Computed values

SnGeS2 in Pmc21 by optB86b-vdW -> net magnetic moment 0.0 μB/atom
Al1 Cl6 I3 in C2/c, monoclinic by r2SCAN -> net magnetic moment 0.0 μB/atom